DFT results

Q: What does DFT (r2SCAN) give for the barium rhodium niobium oxide Ba<sub>2</sub>RhNbO<sub>6</sub> in P6<sub>3</sub>/mmc (evaluated at temperature T = 600 K)?
A: The frequency below which heat is carried (50%) is 65 cm-1 and the frequency below which heat is carried (90%) is 251 cm-1.